When neutral V_Te (site 2 of 5) in Zn8SeTe7 (Cm, no. 8) (supercell of 32 atoms) is calculated with evGW@r2SCAN, the computed largest energy gap near the Fermi level is 2.167 eV and the computed E_gap (HOMO-LUMO) is 2.167 eV.
When Sn_Ge (site 2 of 2) in Ge2Si5 (I-4m2, no. 119) (doped with 12.5% tin) is calculated with evGW@r2SCAN, the computed largest energy gap near the Fermi level is 0.773 eV and the computed E_gap (HOMO-LUMO) is 0.773 eV.